Calculated properties

With HSE06+SOC, we obtain for the Al0.4375Ga0.5625As0.375P0.625/MgS heterojunction on GaAs(110) (remark: this method failed a lab check: barrier for electrons) a band offset CBM(MgS) − CBM(Al0.4375Ga0.5625As0.375P0.625) of 0.239 eV.
Calculations on GaAs0.6875Sb0.3125/In0.0625Al0.875Ga0.0625As on In0.125Al0.875As(001) with HSE06+SOC yield a band offset CBM(In0.0625Al0.875Ga0.0625As) − CBM(GaAs0.6875Sb0.3125) of 0.165 eV, a band offset VBM(GaAs0.6875Sb0.3125) − VBM(In0.0625Al0.875Ga0.0625As) of 0.893 eV, a computed band gap of GaAs0.6875Sb0.3125 of 0.867 eV and a computed band gap of In0.0625Al0.875Ga0.0625As of 1.93 eV.
With HSE06+SOC, we obtain for InAs/Al0.5625Ga0.4375P0.0625Sb0.9375 on InP(001) a band offset CBM(Al0.5625Ga0.4375P0.0625Sb0.9375) − CBM(InAs) of 1.08 eV, a band offset VBM(InAs) − VBM(Al0.5625Ga0.4375P0.0625Sb0.9375) of -0.419 eV, a computed band gap of InAs of 0.319 eV and a computed band gap of Al0.5625Ga0.4375P0.0625Sb0.9375 of 0.984 eV.
With HSE06+SOC, we obtain for the In0.375Ga0.625As0.875Sb0.125/In0.625Ga0.375As heterojunction on InP(001) a band offset CBM(In0.625Ga0.375As) − CBM(In0.375Ga0.625As0.875Sb0.125) of -0.108 eV, a band offset VBM(In0.375Ga0.625As0.875Sb0.125) − VBM(In0.625Ga0.375As) of 0.142 eV, a computed band gap of In0.375Ga0.625As0.875Sb0.125 of 0.502 eV and a computed band gap of In0.625Ga0.375As of 0.536 eV.
Calculations on Al0.125Ga0.875As0.375Sb0.625/Si0.0625Ge0.875Sn0.0625 on ZnS0.4Te0.6(110) with HSE06+SOC (remark: this method failed a lab check: barrier for electrons) yield a band offset CBM(Si0.0625Ge0.875Sn0.0625) − CBM(Al0.125Ga0.875As0.375Sb0.625) of -0.463 eV.
With HSE06+SOC, we obtain for the In0.375Ga0.625As0.8125P0.1875/Al0.3125Ga0.6875As heterojunction on GaAs(001) a band offset CBM(Al0.3125Ga0.6875As) − CBM(In0.375Ga0.625As0.8125P0.1875) of 0.465 eV, a band offset VBM(In0.375Ga0.625As0.8125P0.1875) − VBM(Al0.3125Ga0.6875As) of 0.215 eV, a computed band gap of In0.375Ga0.625As0.8125P0.1875 of 1.04 eV and a computed band gap of Al0.3125Ga0.6875As of 1.72 eV.
With HSE06+SOC, we obtain for the InAs0.8125P0.1875/GaSb heterojunction on GaSb(001) a band offset CBM(GaSb) − CBM(InAs0.8125P0.1875) of 0.789 eV, a band offset VBM(InAs0.8125P0.1875) − VBM(GaSb) of -0.593 eV, a computed band gap of InAs0.8125P0.1875 of 0.393 eV and a computed band gap of GaSb of 0.589 eV.
Calculations on the In0.5625Ga0.4375As/In0.25Ga0.75As0.6875Sb0.3125 heterojunction on InP(001) with HSE06+SOC yield a band offset CBM(In0.25Ga0.75As0.6875Sb0.3125) − CBM(In0.5625Ga0.4375As) of 0.244 eV, a band offset VBM(In0.5625Ga0.4375As) − VBM(In0.25Ga0.75As0.6875Sb0.3125) of -0.295 eV, a computed band gap of In0.5625Ga0.4375As of 0.601 eV and a computed band gap of In0.25Ga0.75As0.6875Sb0.3125 of 0.550 eV.
Calculations on AlAs0.25Sb0.75/Hg0.25Zn0.75Te on GaSb(110) with HSE06+SOC (remark: this method failed a lab check: barrier for electrons) yield a band offset CBM(Hg0.25Zn0.75Te) − CBM(AlAs0.25Sb0.75) of -0.245 eV.
Calculations on the In0.9375Ga0.0625As/GaAs0.0625Sb0.9375 heterojunction on AlAs0.375Sb0.625(001) with HSE06+SOC yield a band offset CBM(GaAs0.0625Sb0.9375) − CBM(In0.9375Ga0.0625As) of 0.920 eV, a band offset VBM(In0.9375Ga0.0625As) − VBM(GaAs0.0625Sb0.9375) of -0.616 eV, a computed band gap of In0.9375Ga0.0625As of 0.334 eV and a computed band gap of GaAs0.0625Sb0.9375 of 0.638 eV.
With HSE06+SOC, we obtain for the Hg0.375Cd0.625S0.3125Te0.6875/Hg0.375Cd0.625Se0.5625Te0.4375 heterojunction on CdTe(001) a band offset CBM(Hg0.375Cd0.625Se0.5625Te0.4375) − CBM(Hg0.375Cd0.625S0.3125Te0.6875) of -0.133 eV, a band offset VBM(Hg0.375Cd0.625S0.3125Te0.6875) − VBM(Hg0.375Cd0.625Se0.5625Te0.4375) of 0.0773 eV, a computed band gap of Hg0.375Cd0.625S0.3125Te0.6875 of 0.472 eV and a computed band gap of Hg0.375Cd0.625Se0.5625Te0.4375 of 0.416 eV.
With HSE06+SOC, we obtain for the Si0.09375Ge0.90625/Si0.875Sn0.125 heterojunction on Si0.375Ge0.625(001) a band offset CBM(Si0.875Sn0.125) − CBM(Si0.09375Ge0.90625) of -0.434 eV, a band offset VBM(Si0.09375Ge0.90625) − VBM(Si0.875Sn0.125) of 0.462 eV, a computed band gap of Si0.09375Ge0.90625 of 0.802 eV and a computed band gap of Si0.875Sn0.125 of 0.830 eV.
Measurements on the interface of AlP with GaP (zincblende) find a valence band offset of 0.55 eV (GaP's edge is the higher). With HSE06+SOC, we obtain for the GaP/AlP heterojunction on AlP(001) a band offset CBM(AlP) − CBM(GaP) of -0.531 eV, a band offset VBM(GaP) − VBM(AlP) of 0.632 eV, a computed band gap of GaP of 2.15 eV and a computed band gap of AlP of 2.25 eV.
With HSE06+SOC, we obtain for the In0.5Ga0.5As/In0.9375Ga0.0625As0.125P0.875 heterojunction on InP(001) a band offset CBM(In0.9375Ga0.0625As0.125P0.875) − CBM(In0.5Ga0.5As) of 0.234 eV, a band offset VBM(In0.5Ga0.5As) − VBM(In0.9375Ga0.0625As0.125P0.875) of 0.360 eV, a computed band gap of In0.5Ga0.5As of 0.652 eV and a computed band gap of In0.9375Ga0.0625As0.125P0.875 of 1.25 eV.
Calculations on GaAs0.5Sb0.5/In0.5Al0.125Ga0.375As on InP(001) with HSE06+SOC yield a band offset CBM(In0.5Al0.125Ga0.375As) − CBM(GaAs0.5Sb0.5) of -0.353 eV, a band offset VBM(GaAs0.5Sb0.5) − VBM(In0.5Al0.125Ga0.375As) of 0.436 eV, a computed band gap of GaAs0.5Sb0.5 of 0.741 eV and a computed band gap of In0.5Al0.125Ga0.375As of 0.825 eV.
Calculations on the In0.5Al0.1875Ga0.3125As/AlAs0.5625Sb0.4375 heterojunction on InP(001) with HSE06+SOC yield a band offset CBM(AlAs0.5625Sb0.4375) − CBM(In0.5Al0.1875Ga0.3125As) of 0.651 eV, a band offset VBM(In0.5Al0.1875Ga0.3125As) − VBM(AlAs0.5625Sb0.4375) of -0.0290 eV, a computed band gap of In0.5Al0.1875Ga0.3125As of 0.931 eV and a computed band gap of AlAs0.5625Sb0.4375 of 1.55 eV.